First-principles data

At the DD-PBE0 on HSE06 geometries level, a pair made of antisite silicon on the carbon sublattice and the hydrogen interstitial in 4H-carborundum (polytype: 4H, defect charge: 0, total spin: 1/2, C site: hexagonal, approx. defect point group: Cs) (remark: this charge is never the stable one) shows a net spin on all the C atoms of 0.23 electrons, a net spin on all the H atoms of 0.25 electrons and a net spin on all the Si atoms of 0.52 electrons.